Crystal & Symmetry & System & Method & Remark & Result \\
\hline
low-density non-crystalline InGaZnO$_{4}$ (mass density 5.53 g/cm³) & - & O atom (bonded to 1 In, 1 Ga and 2 Zn; 2.46 Å from the defect) at interstitial H (charge +1; as a hydroxyl; nearest metals Zn at 2.4 Å, Ga at 2.6 Å, Ga at 2.6 Å, In at 3.1 Å and Zn at 3.2 Å) & r2SCAN meta-GGA & such values missed their lab check; a learned potential made the glass & C_Q (e²qQ/h) of ¹⁷O -3.34 MHz; EFG asymmetry parameter η 0.82 \\
wurtzite GaN & P63mc & Li on Ga's site next to Si on Ga's site, charge -1, Cs symmetry, local vibrational mode: the 5th highest of 5 found about its light atoms, in a phonon gap & r2SCAN meta-GGA & its lab check passed, but had no case like this; further local modes may be missing & harmonic frequency ω 400 cm-1; harmonic vibrational frequency with silicon-30 substituted for the defect's silicon-28 atom 394 cm-1 \\
SiH$_{3}$I on the Si-terminated IrSi(011) surface (axes b < a < c) & - & - & rev-vdW-DF2 & this method missed its lab check; some starts fell apart, so it may be short-lived & E$_{ad}$ (negative = bound) -0.58 eV; E$_{f}$ [SiH$_{4}$(g)/HI(g)/H$_{2}$(g) reference] -1.24 eV \\
amorphous SiO$_{2}$ surface with 4.1 OH groups per nm² & - & band of the O-H stretch of OH bonded to Si (2 modes per cell) at the reacting site before the step O-H* + HfCl4 → O-HfCl3* + HCl, slab model with a cell area of 1.5 nm² & DFT (PBEsol) & not checked against measurements; one small patch, and a learned potential made the glass & surface-normal component of the infrared intensity per cell 120 km/mol \\